compound & space group & functional & wavelength (dip in reflectance) [nm] & reflectance (dip in reflectance) [%] \\
\hline
rhombohedral CuNiCaSi & R3m & r2SCAN meta-GGA & 500 & 39 \\
LaSnSb2 & C2221 & r²SCAN+rVV10 & 420 & 52 \\
Ca5Au4Ga & P4/mmm & r2SCAN meta-GGA & 410 & 39 \\
tetragonal Zn₃Ag₄Mg₄ & I4/mmm & r2SCAN meta-GGA & 660 & 73 \\
orthorhombic Au₂Ca₅Ge₂ & Cmce & r2SCAN meta-GGA & 570 & 33 \\
YZn3Mn4O12 & Im-3 & r²SCAN+U & 440 & 20 \\
tetragonal Sn₄Au₃PtSr₂ & P4̄m2 & r2SCAN meta-GGA & 430 & 44 \\
Sn4AsTe7 & P-3m1 & r²SCAN+rVV10 & 510 & 56 \\
orthorhombic InAu₄Ti & Pmmm & r2SCAN meta-GGA & 520 & 53 \\
monoclinic Sn₃NiCa₂ & Cm & r2SCAN meta-GGA & 500 & 52 \\
BaIrSnGe2 & I4mm & r2SCAN meta-GGA & 390 & 41 \\
monoclinic La₆PTe₃S₂ & C2/m & r²SCAN+rVV10 & 600 & 12 \\
monoclinic Sc₄AsTe₂Se & P2/m & r2SCAN meta-GGA & 470 & 26 \\
Mg3Pd2Ga4 & C2/m & r2SCAN meta-GGA & 600 & 63 \\
hexagonal PtTh₂P₂ & P6₃/mmc & r2SCAN meta-GGA & 480 & 31 \\
tetragonal Zn₂RuMg & P4/mmm & r2SCAN meta-GGA & 510 & 38 \\